Calculated properties

Mg2SO (P4/mmm), -0.5% biaxial strain in the (001) plane
functional: HSE06@PBE
calculated band gap: 4.65 eV

CuGa$_{2}$InO$_{4}$ (#187), +1.12% [0001]/[11$\bar{2}$0] shear strain
functional: PBE+U
energy relative to the unstrained cell: 0.131 meV/atom
shear stress: 0.288 GPa

GeS$_{3}$Se$_{3}$Sn$_{2}$, atomically thin sheet
functional: DFT-PBEsol
remark: doubtful
electron affinity: 5.57 eV

Br$_{2}$CdGeO$_{2}$ (#25), pressurized to 1.5 GPa
functional: PBE+D3(BJ)
remark: doubtful
density of states within about 0.2 eV of the Fermi level: 0.028 states/eV per atom

AlCNbTi (#164)
functional: PW91
density of states within about 0.2 eV of the Fermi level: 0.316 states/eV per atom

ordered AlW$_{0.5}$Mo$_{0.5}$ (#12), biaxially strained by +2% in the (001) plane
functional: rev-vdW-DF2
density of states within about 0.2 eV of the Fermi level: 0.519 states/eV per atom
mean Fermi velocity: 6.179 10⁵ m/s

HfLaNO$_{2}$ (#51), lattice parameters set to LaTiNO$_{2}$ values
functional: DFT-r2SCAN
electron effective mass: 0.51 electron masses

AlAs$_{3}$GaIn (#156), under uniaxial strain of +1.5% in the [11$\bar{2}$0] direction
functional: DFT-PBE
volume: 25.8 Å³ per atom

ordered Zn$_{0.5}$Hg$_{0.5}$I$_{2}$ (#115), biaxially strained by +2.4% in the (001) plane
functional: LDA (VWN)
calculated band gap: 1.26 eV

BaSrSnTiO6 (Pmm2)
functional: DFT (LDA)
hole mass (harmonic mean over directions): 1.043 m_e

alpha-Hg2MoO4 (C2/c), +0.8% uniaxial strain along [001]
functional: rev-vdW-DF2
volume: 16.6 Å³ per atom

IInLiP (#160), pressurized to 1 GPa
functional: HSE06@PBE
calculated smallest direct gap: 1.620 eV

Co$_{7}$Ge$_{7}$PtSi (#8)
functional: DFT-PBEsol
volume: 13.0 Å³ per atom

ordered Sc$_{0.75}$Ga$_{0.25}$N (#221), lattice parameters set to Sc$_{3}$InN$_{4}$ values
functional: DFT-PBE
mean distance to the nearest neighbour: 2.282 Å
mean distance from the Ga site to its 6 nearest neighbours: 2.282 Å

ordered Ge$_{0.5}$Si$_{0.5}$O$_{2}$ (#65), under uniaxial strain of +0.75% in the [100] direction
functional: DFT-PBEsol
longest distance from Si to its first shell of neighbours: 1.815 Å
mean transverse strain: -0.092 %

Ta3Nb5N8 (P3m1)
functional: PET-OMat-S (machine-learned potential)
formation energy: -1.17 eV per atom

BaO$_{6}$PbSn$_{2}$ (#107)
functional: DFT-PBEsol
electron effective mass: 0.22 electron masses

Ni (#225)
functional: DFT-PBEsol
bulk modulus: 228 GPa
experimental value: bulk modulus = 190 GPa (adiabatic)

AgBaNaSe$_{4}$Sn (#5), pressurized to 2 GPa
functional: HSE06@PBE
calculated band gap: 1.57 eV

GeNiPtSi (#6), pressurized to 5 GPa
functional: DFT (LDA)
density of states within about 0.2 eV of the Fermi level: 0.252 states/eV per atom

ordered In$_{0.5}$Ga$_{0.5}$P (#156), biaxially strained by -0.8% in the (0001) plane
functional: DFT-PBE
lattice constant a: 4.009 Å
lattice constant c: 6.700 Å
density: 4.389 g/cm³
mean distance to the nearest neighbour: 2.430 Å
shortest distance from P to its first shell of neighbours: 2.385 Å
longest distance from P to its first shell of neighbours: 2.577 Å

AuP2SbSe6 (C2), on the lattice of AgP2SbSe6
functional: r²SCAN+D3(BJ)
mean distance to the nearest neighbour: 2.285 Å
mean distance from the Au site to its 6 nearest neighbours: 2.922 Å

Li$_{2}$MnMo$_{3}$O$_{8}$ (#186)
functional: DFT-PBE
formation energy: -1.99 eV per atom

Cl$_{4}$CrFe (#8)
functional: DFT-PBE
density of states within about 0.2 eV of the Fermi level: 0.521 states/eV per atom
spin polarisation near the Fermi level: -60.69 %
largest spin moment on one atom: 3.520 μB

beta-MoGe2 (I4/mmm), at 3 GPa
functional: PET-OMAD-S (machine-learned potential)
remark: without LO-TO splitting
highest zone-center phonon: 257 cm⁻¹

Te$_{2}$W (#205)
functional: DFT-PBEsol
volume: 23.9 Å³ per atom

PtSe2, sheet, +2.4% biaxial strain in its plane
functional: DFT-PBEsol
calculated smallest direct gap: 1.303 eV

NiCu7 (Cmmm), at 4 GPa
functional: GFN1-xTB (tight binding)
volume: 13.0 Å³ per atom

Fe$_{3}$Mn (#166)
functional: AM05
calculated band gap: 0.00 eV

AlB2-type VB2 (P6/mmm)
functional: DFT-PBEsol
density of states within about 0.2 eV of the Fermi level: 0.409 states/eV per atom
mean Fermi velocity: 4.858 10⁵ m/s

ordered RuGe$_{0.25}$Si$_{0.75}$ (#6)
functional: PET-OMat-S (machine-learned potential)
bulk modulus: 207 GPa

B$_{2}$Ga$_{3}$N$_{5}$ (#119)
functional: DFT-PBEsol
remark: doubtful
electron effective mass: 0.37 electron masses